Calculated properties

LaOH (space group R-3m), N-on-O substitution (NO), 1 out of 8 | M06-SX | computed largest energy gap near the Fermi level: 1.908 eV | computed highest occupied to lowest unoccupied eigenvalue gap: 1.869 eV | cell spin magnetic moment: 1 μ_B | highest spin magnetic moment among all atomic sites: 0.565 μ_B
CsScCdCl6 (space group P312), neutral Cl vacancy, 27-atom cell | DFT-r2SCAN (remark: doubtful: the cell's symmetry or starting geometry may have kept it from a lower structure) | computed largest energy gap near the Fermi level: 4.121 eV | computed highest occupied to lowest unoccupied eigenvalue gap: 0.283 eV
Y6FeSn2 (space group P-62m), (10-10) surface, 20.9 Å film | DFT-r2SCAN (remark: doubtful: it includes the strain energy of another functional's geometry) | surface energy: 1.2 J/m^2
ZnCd5S3Te3 (space group Cm), neutral Cd self-interstitial (Cd_i), 36-atom simulation cell | DFT-HSE06 (remark: doubtful) | computed largest energy gap near the Fermi level: 0.477 eV | cell spin magnetic moment: 0.250 μ_B | highest spin magnetic moment among all atomic sites: 0.054 μ_B